Simulation summary

Calculations on ordered Mo0.5W0.5Cr5 [No. 47] (1/1 SL) with r²SCAN (remark: doubtful: a missing or small moment may come from starting with too little spin, or none) yield a ΔE_f of 0.3 eV atom⁻¹.
With r²SCAN, we obtain for Pb3SSeSn3Te4 [No. 6] (1/1 SL) a calculated band gap of 0.3 eV.